Computed values

- CoPdSn6 in R-3: r²SCAN (remark: without LO-TO splitting) top zone-centre optical mode 243 cm^-1
- NbCo2Sb in Fm-3m: GGA-PBEsol (remark: without LO-TO splitting) top zone-centre optical mode 190 cm^-1